DFT results

| Crystal | Case | Method | Remark | ¹⁷O C_Q [MHz] | Asymmetry parameter η of the electric field gradient tensor |
|---|---|---|---|---|---|
| amorphous-phase InGaZnO4 | O atom (bonded to 1 Ga and 3 Zn; 3.99 Å from the defect) at an O vacancy holding two H (charge 0; as two H on metals; the missing O was bonded to 3 In and 1 Zn; nearest metals In at 1.8 Å, Zn at 2.0 Å, In at 2.2 Å, In at 2.6 Å and Ga at 3.5 Å) | r2SCAN | such values missed their lab check; a learned potential made the glass; includes a lasting rearrangement of the glass | -3.50 | 0.50 |